Simulation summary

| Crystal | Space group | Case | Method | Result | measured |
|---|---|---|---|---|---|
| hexagonal GdAuGe | P63mc, no. 186 | - | r2SCAN meta-GGA | volume per atom 21.4 A^3/atom | - |
| monoclinic YCoC2 | Cc, no. 9 | - | DFT (PBE) | calculated density 5.89 g/cm³; decomposition energy ΔEd (compound minus competing phases) -105 meV atom⁻¹; E_coh 6.59 eV atom⁻¹; Fermi-level density of states 0.35 per eV per atom | - |
| cubic Mn2P | F-43m, no. 216 | - | r2SCAN meta-GGA | calculated density 5.48 g/cm³; decomposition energy ΔEd (compound minus competing phases) 205 meV atom⁻¹; E_coh 3.63 eV atom⁻¹; Fermi-level density of states 0.36 per eV per atom | Mn2P (P-62m): density 6.33 g/cm³ |
| orthorhombic Tl2Hg3S4 | Ibam, no. 72 | - | HSE06 hybrid DFT | calculated lowest direct bandgap 1.54 eV | - |
| rhombohedral Sr4La3Te4Cl6 | R-3m, no. 166 | - | r2SCAN meta-GGA | elastic shear modulus 17 GPa; Young modulus 45 GPa | - |
| tetragonal BaPdSi3 | I4mm, no. 107 | - | r2SCAN meta-GGA | formation enthalpy -0.50 eV atom⁻¹ | - |
| NbNiPt | Imm2 | - | r2SCAN meta-GGA | K0 241 GPa | - |
| rhombohedral VCrB4 | R3m, no. 160 | - | r2SCAN meta-GGA | calculated density 5.02 g/cm³; decomposition energy ΔEd (compound minus competing phases) 62 meV atom⁻¹; E_coh 5.99 eV atom⁻¹; Fermi-level density of states 0.34 per eV per atom | - |
| rhombohedral KSiB6P | R3m, no. 160 | - | r2SCAN+rVV10 | calculated band gap 3.09 eV | - |
| B1 NpAs | - | - | DFT (PBE) | calculated density 10.45 g/cm³; decomposition energy ΔEd (compound minus competing phases) -96 meV atom⁻¹; E_coh 4.78 eV atom⁻¹; Fermi-level density of states 3.93 per eV per atom | - |
| orthorhombic YbPdGa2 | Cmcm, no. 63 | - | r2SCAN meta-GGA | formation enthalpy -0.77 eV atom⁻¹ | - |
| rhombohedral UHf2ZrN4 | R-3m, no. 166 | - | DFT (PBEsol) | f-electron excitation energy to the unoccupied bands in the Hubbard-I approximation 3.4 eV | - |
| hexagonal AcPt2Tl | P63/mmc, no. 194 | - | r2SCAN meta-GGA | volume per atom 23.8 A^3/atom | - |
| orthorhombic KPSe2S | Immm, no. 71 | - | r2SCAN+rVV10 | calculated density 3.12 g/cm³; decomposition energy ΔEd (compound minus competing phases) 22 meV atom⁻¹; E_coh 3.25 eV atom⁻¹ | - |
| orthorhombic MnPO4 | C2221, no. 20 | - | r2SCAN+rVV10 | calculated band gap 1.96 eV | - |
| BaIr | Cmcm | no spin | r2SCAN meta-GGA | volume per atom 30.9 A^3/atom | - |